Simulation summary

The (101) surface of tetragonal Zr4N3 (I4/mmm, no. 139) (top layer Zr, then ZrN) was studied in r2SCAN meta-GGA, where its E_vac − E_F equals 2.83 eV. The (100) surface of cubic Sr3Ir4Sn4 (I-43m, no. 217) (top layer 3 Sr, then 2 Ir) was studied in r2SCAN meta-GGA, where its E_vac − E_F equals 2.66 eV. Within r2SCAN meta-GGA, the (10-11) surface of hexagonal Lu2CoAl3 (P63/mmc, no. 194) (top layer a half layer of Lu, then Lu and Al) is found to have an E_vac − E_F of 3.45 eV. Within r2SCAN+rVV10, the (021) surface of orthorhombic NbNiTe5 (Cmcm, no. 63) (top layer Te, then Nb (out of NbTe) and Te) is found to have an E_vac − E_F of 4.82 eV. Within r2SCAN meta-GGA, the (100) surface of A15 Zr3Au (top layer a half layer of Zr, then Zr2Au) is found to have an E_vac − E_F of 3.58 eV. Within r2SCAN meta-GGA, the (110) surface of cubic U4Tc7Si6 (Im-3m, no. 229) (top layer U2TcSi2, then 2 Tc) is found to have an E_vac − E_F of 3.41 eV. Within r2SCAN+rVV10, the (010) surface of orthorhombic PtBi2 (Pbca, no. 61) (top layer Bi, then Pt) is found to have an E_vac − E_F of 4.54 eV. Within r2SCAN meta-GGA, the (0001) surface of hexagonal Sm2Zn6Ge3 (P-62m, no. 189) (top layer Zn3Ge3, then Sm2Zn3) is found to have an E_vac − E_F of 4.97 eV. Within r2SCAN meta-GGA, the (11-26) surface of rhombohedral Zr3O (R32, no. 155) (top layer 3 Zr, then O) is found to have an E_vac − E_F of 3.78 eV. The (10-11) surface of rhombohedral SrPt2Al (R-3m, no. 166) (top layer Sr, then Pt) was studied in r2SCAN meta-GGA, where its E_vac − E_F equals 2.69 eV. Within r2SCAN meta-GGA, the (001) surface of monoclinic CuAl (C2/m, no. 12) (top layer Al, then Cu) is found to have an E_vac − E_F of 4.38 eV. Within r2SCAN meta-GGA, the (001) surface of monoclinic Ti8C2N3 (C2/m, no. 12) (top layer N, then 4 Ti) is found to have an E_vac − E_F of 4.80 eV. Within r2SCAN meta-GGA, the (0001) surface of rhombohedral GeVO2 (R-3m, no. 166) (top layer a half layer of Ge, then O) is found to have an E_vac − E_F of 4.32 eV. Within r2SCAN+rVV10, the (010) surface of orthorhombic Ba2SnTe5 (Pnma, no. 62) (top layer a half layer of SnTe, then Te) is found to have an E_vac − E_F of 3.77 eV. The (100) surface of A15 Nb3Te (top layer a half layer of Nb, then Nb2Te) was studied in r2SCAN meta-GGA, where its E_vac − E_F equals 3.76 eV. The (011) surface of orthorhombic CoRh4Ga3 (Pmmm, no. 47) (top layer CoRh, then RhGa) was studied in r2SCAN meta-GGA, where its E_vac − E_F equals 4.19 eV. Within r2SCAN meta-GGA, the (010) surface of monoclinic Sc2FeSi2 (C2/m, no. 12) (top layer Sc2FeSi2, then Sc2FeSi2) is found to have an E_vac − E_F of 4.00 eV. The (100) surface of tetragonal SrPd2Bi2 (P4/nmm, no. 129) (top layer SrPd2Bi2, then SrPd2Bi2) was studied in r2SCAN+rVV10, where its E_vac − E_F equals 3.98 eV. The (001) surface of La2CuAl7 (P4mm) (ending in half a plane of La over Al, 2 Al and Cu) was studied in r2SCAN meta-GGA, where its E_vac − E_F equals 2.91 eV. The (100) surface of tetragonal Ba2Nb5O9 (P4/mmm, no. 123) (top layer Nb4O5, then Ba2NbO4) was studied in r2SCAN meta-GGA, where its E_vac − E_F equals 2.94 eV. The (110) surface of cubic La4Sb3 (I-43d, no. 220) (top layer Sb, then La) was studied in r2SCAN+rVV10, where its E_vac − E_F equals 3.56 eV. Within r2SCAN meta-GGA, the (12-1) surface of monoclinic Ca2TiNbO6 (P21/m, no. 11) (top layer 4 O, then O) is found to have an E_vac − E_F of 3.16 eV. The (100) surface of tetragonal HfZr4Zn5 (P4/mmm, no. 123) (top layer HfZr4, then 5 Zn) was studied in r2SCAN meta-GGA, where its E_vac − E_F equals 4.05 eV. Within r2SCAN meta-GGA, the (001) surface of orthorhombic Sr4Zn3Al (Pmm2, no. 25) (top layer Sr, then Zn and Al) is found to have an E_vac − E_F of 2.23 eV. Within r2SCAN+rVV10, the (001) surface of orthorhombic GeTaS3 (Pnma, no. 62) (top layer S (out of TaS2), then Ge, S, TaS (out of TaS2) and TaS2) is found to have an E_vac − E_F of 4.72 eV. The (10-10) surface of Ta2N (P-31m) (ending in Ta2N over Ta2N) was studied in r2SCAN meta-GGA, where its E_vac − E_F equals 3.84 eV. The (311) surface of cubic Laves phase ZrIr2 (top layer a half layer of Ir, then Zr) was studied in r2SCAN meta-GGA, where its E_vac − E_F equals 4.52 eV. Within r2SCAN meta-GGA, the (100) surface of orthorhombic TaCoSi (Pnma, no. 62) (top layer Co, then Si) is found to have an E_vac − E_F of 4.82 eV. The (111) surface of CsCl-type IrGa (Pm-3m) (ending in Ir over Ga) was studied in r2SCAN meta-GGA, where its E_vac − E_F equals 4.85 eV. Within r2SCAN meta-GGA, the (100) surface of half-Heusler MgNiSb (top layer a half layer of Ni, then MgSb) is found to have an E_vac − E_F of 4.05 eV. The (100) surface of fluorite-type PtSn2 (Fm-3m, no. 225) (top layer 2 Sn, then Pt) was studied in r2SCAN meta-GGA, where its E_vac − E_F equals 4.35 eV. Within r2SCAN meta-GGA, the (103) surface of TlCu2S2 (I4/mmm) (ending in Cu over S) is found to have an E_vac − E_F of 4.88 eV.